Formula  Space group  Functional  Result
AgNiF₃  Pm3̄m, No. 221  DFT (PBE)  volume 13 A^3/atom
NbNi₅Te₂  I4/mmm, No. 139  r2SCAN+rVV10  mass per unit volume 8.15 g/cm3; decomposition energy (negative if stable) 31 meV per atom; cohesive energy 4.77 eV per atom; density of states at the Fermi level 0.47 per eV per atom